At the HSE06 level, CeCoGeH [P4/nmm] shows a calculated band gap E<sub>g</sub> of 0.00 eV.

According to HSE06, CrZrO<sub>4</sub> (chromium zirconium oxide) [P2/c] has a magnitude of the largest Cr magnetic moment within atomic spheres of 1.66 Bohr magnetons.